Simulation summary

triclinic Hf₇O₁₆Ti (P1, no. 1), V_Ti, in the growth that favours it most / r2SCAN with HSE06 band edges / midgap formation energy 3.47 eV